crystal	space group	system	theory	result
MoIr3	Pm-3m	neutral point defect O_i, 32-atom cell	DFT (LDA)	near-Fermi-level density of states (DOS, window half-width ≈ 0.4 eV) 0.746 states/eV per atom
VW4Ge3Si7	Cm	neutral point defect v_Si (site 6 of 7), 30-atom cell	DFT-r2SCAN	near-Fermi-level density of states (DOS, window half-width ≈ 0.4 eV) 0.348 states/eV per atom
Ni2In3	P-3m1	point defect Cd_In (11-fold site), 1 in 18	DFT (LDA)	near-Fermi-level density of states (DOS, window half-width ≈ 0.4 eV) 0.359 states/eV per atom
TiWGe2Si2	C2	-	DFT (LDA)	near-Fermi-level density of states (DOS, window half-width ≈ 0.4 eV) 0.366 states/eV per atom
6R-CaSi2	-	point defect Al_Si (site 1 of 2), 25% Al	DFT (LDA)	near-Fermi-level density of states (DOS, window half-width ≈ 0.4 eV) 0.305 states/eV per atom
Hf2SeTe3	P3m1	point defect Sb_Te (site 3 of 3), 1 in 12	r2SCAN+rVV10	near-Fermi-level density of states (DOS, window half-width ≈ 0.4 eV) 0.281 states/eV per atom
MnGa4	Im-3m	neutral point defect Ga_Mn, 30-atom cell	optB88-vdW	near-Fermi-level density of states (DOS, window half-width ≈ 0.4 eV) 0.437 states/eV per atom; spin polarisation in the vicinity of the Fermi level 9.60 %; net spin magnetisation per cell 1.885 μB; maximum local spin moment 1.062 μB
Zr3Cu4Si2	P31m	-	DFT-PBE	near-Fermi-level density of states (DOS, window half-width ≈ 0.4 eV) 0.413 states/eV per atom
Ti3Ta2Si3	Ama2	Sc substituting for Ta (15-fold site), 25% Sc	r2SCAN+SOC	near-Fermi-level density of states (DOS, window half-width ≈ 0.4 eV) 0.595 states/eV per atom
Ga5N2PSb2	Cm	-	LAK	near-Fermi-level density of states (DOS, window half-width ≈ 0.4 eV) 0.138 states/eV per atom
VNbS4	P-6m2	point defect W_Nb, 1 in 4	DFT (LDA)	near-Fermi-level density of states (DOS, window half-width ≈ 0.4 eV) 0.591 states/eV per atom; spin polarisation in the vicinity of the Fermi level -10.96 %; net spin magnetisation per cell 2.987 μB; maximum local spin moment 0.633 μB
Au5Sb	R32	-	rev-vdW-DF2	near-Fermi-level density of states (DOS, window half-width ≈ 0.4 eV) 0.288 states/eV per atom